DFT results

Ta2SiGe3 (Cm); PET-OMAD-S (machine-learned potential); lowest optical phonon frequency at Γ (imaginary shown as negative): 122.2 cm⁻¹
Hf5Co (P4/mmm); PET-OMat-S (machine-learned potential); lowest optical phonon frequency at Γ (imaginary shown as negative): 47.22 cm⁻¹